Simulation summary

PBEsol gives a sheet of MoW3Se8 (on the lattice of MoW3S8) a valence band maximum below the vacuum level of 5.06 eV.

PBE gives a two-dimensional structure of Bi4S3Te3 a valence band maximum below the vacuum level of 5.46 eV.

HSE06@PBE predicts that a two-dimensional structure of bismuth selenide Bi2Se3 has a valence band maximum below the vacuum level of 6.34 eV.

LAK gives a two-dimensional structure of NbOBrI a valence band maximum below the vacuum level of 5.84 eV.

PBE+rVV10L predicts that a two-dimensional structure of Ti2Cl3Br3 (in-plane ε_xx = ε_yy = +2%) (remark: doubtful) has a valence band maximum below the vacuum level of 5.08 eV.

r2SCAN predicts that a sheet of ZrSSe has a valence band maximum below the vacuum level of 6.29 eV.

PBEsol gives a sheet of CdZn3O4 (remark: doubtful) a valence band maximum below the vacuum level of 5.30 eV.

rSCAN gives a two-dimensional structure of WMoSeS2Te (uniaxially strained by +0.8% along a shortest lattice vector) (remark: doubtful) a valence band maximum below the vacuum level of 6.15 eV.